{"formula": "monoclinic Ta6NbRu5Cu2", "sg": "Pm", "case": "neutral Cu on the Ru site (Cu_Ru) (site 5 of 5), supercell size: 28 atoms, reference: pure elements", "xc": "PET-OMat-S (machine-learned potential)", "formation energy E_f [eV]": 1.17}